[r2SCAN] low-density non-crystalline InGaZnO4 (mass density 5.53 g/cm³), Ga atom (neighbours O at 1.78, 1.89 and 1.90 Å; H at 1.58 Å; nearest metal Zn at 3.07 Å; 1.58 Å from the defect) at an O vacancy holding one H (charge -1; as H on metal; the missing O was bonded to 1 In, 2 Ga and 1 Zn; nearest metals Ga at 1.8 Å, In at 2.5 Å, Ga at 2.5 Å, Zn at 2.7 Å and Zn at 2.9 Å) (remark: such values missed their lab check; a learned potential made the glass; it may ionize in a larger cell; metals trap two of the electrons, and in HSE06 such forms are almost never as stable as charge +1; includes a lasting rearrangement of the glass): quadrupole interaction constant C_Q of the ⁷¹Ga nucleus = -25.4 MHz, EFG asymmetry parameter η = 0.34